Simulation summary

Crystal & Symmetry & Theory & Magnetic moment [μB per atom] \\
\hline
lead fluoride (PbF$_{2}$) & P$\bar{6}$2c & GGA-PBEsol & 0.00 \\